Computed values

Q: What does DFT (r2SCAN) give for the (100) facet of Hg5S2Se2Te in I-4m2 (slab thickness = 8.7 Å)?
A: The mean distance to the nearest neighbour is 2.579 Å, the distance between the film's outermost nuclei is 7.376 Å and the shortest distance between two atoms is 2.490 Å.

Q: What does DFT (PBEsol) give for the (110) facet of Pd3NiCu2 in P4/mmm (slab thickness = 6.2 Å)?
A: The mean distance to the nearest neighbour is 2.524 Å, the distance between the film's outermost nuclei is 4.119 Å and the shortest distance between two atoms is 2.491 Å.

Task: estimate the DFT (r2SCAN) result for the (11-20) facet of In5N3As2 in R-3m (slab thickness = 5.2 Å).
Answer: mean distance to the nearest neighbour 2.323 Å, distance between the film's outermost nuclei 4.467 Å and shortest distance between two atoms 2.107 Å

Q: What does hybrid DFT (HSE06) give for the (11-20) facet of wurtzite magnesium sulphide in P6_3mc (slab thickness = 18.1 Å)?
A: The mean distance to the nearest neighbour is 2.418 Å, the distance between the film's outermost nuclei is 16.29 Å and the shortest distance between two atoms is 2.354 Å.